r2SCAN+rVV10 run on vacuum-separated ZrO2 (111) slab containing 5 cation planes and constructed from the non-centrosymmetric orthorhombic structure (space group Pca2_1), polar c axis, F⁻ adsorption on the positive face and F-for-O substitution on the negative face, 2 of each per 46 Å² surface cell (remark: not checked against measurements) finished: mean cation–F bond length for 2-coordinate F on the negatively polarized surface = 2.17 angstrom, Bader charge averaged over F atoms bound to 2 cations on the face with negative polarization charge = -0.79 e, mean cation–O bond length for 3-coordinate O on the negatively polarized surface = 2.16 angstrom, Bader charge averaged over O atoms bound to 3 cations on the face with negative polarization charge = -1.33 e, mean cation–O bond length for 4-coordinate O on the negatively polarized surface = 2.19 angstrom, Bader charge averaged over O atoms bound to 4 cations on the face with negative polarization charge = -1.34 e